First-principles data

Within r2SCAN+rVV10, the band of the bend of OH bonded to Hf and Si (one mode per cell) at the reacting site after the step Hf-O-H* + SiH(NMe2)3 → Hf-O-SiH(NMe2)2* + HNMe2 (earlier: HfCl4 binds at O-H and loses Cl as HCl, then H2O replaces the grafted group's Cl with OH, releasing HCl (three times)) on (101) surface of α-cristobalite SiO2 with 4.9 Q³ silanols/nm² (1.6 nm² surface cell) (remark: the product may have lower forms) is found to have a weight of the assigned motion in the band of 73 %.